Q: What does RPBE//r²SCAN+rVV10 give for gaseous AlH3 (remark: only r2SCAN+rVV10 has a lab check's verdict)?
A: The dimerisation energy (per dimer, negative if bound) is -1.48 eV.

Q: What does r²SCAN+rVV10 give for gaseous GaI3?
A: The dimerisation energy (per dimer, negative if bound) is -0.85 eV.

Q: What does RPBE//r²SCAN+rVV10 give for gaseous InF(OCH3)2 (remark: only r2SCAN+rVV10 has a lab check's verdict)?
A: The dimerisation energy (per dimer, negative if bound) is -1.54 eV.